Simulation summary

Task: estimate the HISS result for the (11-20) surface of InGa2AlP4 (space group P3m1) (9.8 Å film).
Answer: electron affinity 3.66 eV

Q: What does mBEEF give for KScSe2 (space group R3m)?
A: The calculated bandgap energy is 2.04 eV.